Q: What does DFT (PBEsol) give for Mg2Zn3S4Te in R3m (+0.75% biaxial strain in the (0001) plane)?
A: The volume per atom is 22.4 Å³/atom.

Task: estimate the r2SCAN+rVV10 result for NbTa3As4Se4 in Pm.
Answer: volume per atom 19.1 Å³/atom

Task: estimate the r2SCAN+D3(BJ) result for MoTiS3Se in P3m1 (remark: without LO-TO splitting).
Answer: highest phonon wavenumber at q = 0 (without LO–TO splitting) 428 cm-1

Q: What does MGGAC give for GaAlCa3As4 in C2?
A: The hole effective mass (harmonic mean over directions) is 0.335 m_e.

Q: What does r2SCAN+rVV10+SOC give for 2H-VTe2 in P6_3/mmc?
A: The DOS near EF (about ±0.2 eV) is 0.308 states/eV per atom, the largest local magnetic moment (spin contribution) is 1.300 μ_B and the largest absolute orbital contribution to an atom's magnetic moment is 0.008 μ_B.

Task: estimate the vdW-DF3-opt1 result for AlZnY2 in P4/mmm.
Answer: calculated electronic band gap 0.00 eV

Q: What does G0W0+BSE give for In2YCsI6 in R3?
A: The RI at 589 nm (incl. excitons) is 2.184.

Q: What does DFT (PBEsol) give for Al3BN2Sb2 in Cm?
A: The E_f is -0.26 eV atom⁻¹.

Task: estimate the WC result for NiCo2Ta in P4/mmm.
Answer: net magnetization 0.19 μ_B/atom

Q: What does DFT (r2SCAN) give for TlNi6Ta in P4/mmm?
A: The E_f is -0.09 eV atom⁻¹.

Q: What does hybrid DFT (HSE06) give for RhZr2Mg in P4mm ([110] axis strained by +1.5%, remaining dimensions unchanged) (remark: without LO-TO splitting)?
A: The highest phonon wavenumber at q = 0 (without LO–TO splitting) is 280 cm-1.

Q: What does PET-OMat-S+D3(BJ) (machine-learned potential) give for Hg3Zn3SeTe5 in Pmm2 (remark: without LO-TO splitting)?
A: The highest phonon wavenumber at q = 0 (without LO–TO splitting) is 190 cm-1.

Q: What does hybrid DFT (HSE06) give for Zr3Cu2 in I4/mmm?
A: The volume per atom is 18.7 Å³/atom.

Q: What does MACE-MPA-0 (machine-learned potential) give for AuNa4IBrCl in P2/m (-1.6% uniaxial deformation along [001])?
A: The volume per atom is 28.4 Å³/atom.

Task: estimate the HSE06+D3(BJ) result for PtTiSSe3 in Pm ((100) in-plane biaxial strain of +1.5%).
Answer: calculated minimum direct energy gap 0.653 eV, strain-induced change in total energy 4.373 meV atom⁻¹ and mean in-plane stress (negative in compression) 2.508 GPa

Q: What does DFT (r2SCAN) give for ZnPd2MgSr in I-4m2?
A: The bulk resistivity × MFP, c direction is 18.11 10⁻¹⁶ Ω m².

Task: estimate the DFT (PBEsol) result for Mg3S2Se in R3m.
Answer: E_f -1.35 eV atom⁻¹

Task: estimate the SevenNet-l3i5 (machine-learned potential) result for CoPtF6 in R-3 (-0.8% biaxial strain in the (10-10) plane) (remark: without LO-TO splitting).
Answer: highest phonon wavenumber at q = 0 (without LO–TO splitting) 566 cm-1

Task: estimate the DFT (LDA) result for Al4CoSc3 in Im-3m.
Answer: volume per atom 16.5 Å³/atom

Task: estimate the MACE-MPA-0 (machine-learned potential) result for AlB2-type HfB2 in P6/mmm.
Answer: E_f -1.03 eV atom⁻¹
When HfB2 (P6/mmm) is measured, the formation enthalpy is -80 kcal/mol (298 K).

Task: estimate the PBE0+SOC result for PbHgS2 in P-4m2 (at 0.5 GPa) (remark: without LO-TO splitting).
Answer: highest phonon wavenumber at q = 0 (without LO–TO splitting) 262 cm-1

Q: What does hybrid DFT (HSE06) give for In4GaAs4Sb in I-4m2 (+1.5% biaxial strain in the (001) plane)?
A: The calculated electronic band gap is 0.19 eV.

Task: estimate the DFT (PBEsol) result for MAX-phase GaMo2C.
Answer: room-temperature resistivity 26.1 μΩ·cm

Q: What does DFT (PBEsol) give for VWGe2Si2 in Amm2?
A: The bulk modulus is 189 GPa.

Task: estimate the HISS+SOC result for HgGa2PbBr4 in C2/m.
Answer: calculated electronic band gap 2.17 eV

Q: What does BEEF-vdW give for Au2Ni in I4/mmm?
A: The E_f is 0.07 eV atom⁻¹.

Q: What does mBEEF give for ZnCuPtTi in I-4m2?
A: The DOS near EF (about ±0.2 eV) is 0.684 states/eV per atom and the mean Fermi speed is 3.508 10⁵ m/s.

Task: estimate the DFT (r2SCAN) result for NbCsF3 in Pm-3m.
Answer: E_f -2.33 eV atom⁻¹

Task: estimate the DFT (PBEsol) result for Ca2CdZnTe2Se2 in Pmm2 (remark: doubtful).
Answer: mean clamped-ion dielectric constant 6.020 and long-wavelength index of refraction (isotropic average) 2.454

Q: What does vdW-DF-cx give for WCaO4 in P2/c (+1.6% (100) biaxial strain, out-of-plane dimension fixed)?
A: The strain-induced change in total energy is 4.528 meV atom⁻¹ and the mean in-plane stress (negative in compression) is 3.488 GPa.

Q: What does hybrid DFT (HSE06) give for HgCd3Te4 in R3m (at 0.5 GPa)?
A: The volume per atom is 34.9 Å³/atom.

Task: estimate the PBEsol+SOC result for Ru2TaZr in Fm-3m.
Answer: DOS near EF (about ±0.2 eV) 0.895 states/eV per atom and mean Fermi speed 3.715 10⁵ m/s